Be-substituted ZnO (P63mc, Zn-site dopant fraction 2.78%, dopant concentration 1.2×10²¹ cm⁻³), ordered array of charge-neutral dopants, undoped r2SCAN cell parameters, dopant point group 3m by r2SCAN (remark: not checked against measurements) => mean nearest-neighbor distance of Be 1.715 Å, shortest nearest-neighbor distance of Be 1.695 Å, longest nearest-neighbor distance of Be 1.721 Å, displacement of Be from the lattice site 0.02 Å, mean nearest-neighbor distance of the replaced atom in the undoped host 1.973 Å
In-site-doped InP (F-43m) with 3.1×10²⁰ Be atoms per cm³ (1.56% of that sublattice), periodic supercell, dopant charge state q = 0, undoped r2SCAN+rVV10 cell parameters, site point group -43m by r2SCAN (remark: not checked against measurements) => mean nearest-neighbor distance of Be 2.261 Å, displacement of Be from the lattice site 0.00 Å, mean nearest-neighbor distance of the replaced atom in the undoped host 2.549 Å
In-site-doped InAs (F-43m) with 5.6×10²⁰ Be atoms per cm³ (3.12% of that sublattice), periodic supercell, dopant charge state q = 0, undoped r2SCAN+rVV10 cell parameters, site point group -43m by r2SCAN (remark: not checked against measurements) => mean nearest-neighbor distance of Be 2.333 Å, displacement of Be from the lattice site 0.00 Å, mean nearest-neighbor distance of the replaced atom in the undoped host 2.634 Å